First-principles data

reaction Ru(C6H6)(tmm)* → Ru(C6H6)* + tmm* on Ru(0001) precovered with 7.5 NH per nm², 1.59 nm² cell, tmm: trimethylenemethane | optB88-vdW//rev-vdW-DF2 (remark: the same calculation in rev-vdW-DF2 missed its lab check on clean surfaces' barriers; the layer has a lower arrangement that the search missed; the barrier may be too high, as the path starts above the reactants' lowest state) | activation energy from the adsorbed reactant: 2.14 eV | energy of the activated complex relative to the reactant in the gas phase: 1.35 eV
bond scission of adsorbed CH3CH2CH2CH2 that gives CH3CH2CHCH2* and H* on rhodium (100) | r2SCAN+rVV10//rev-vdW-DF2 (remark: the same calculation in rev-vdW-DF2 missed its lab check) | activation energy from the adsorbed reactant: 0.10 eV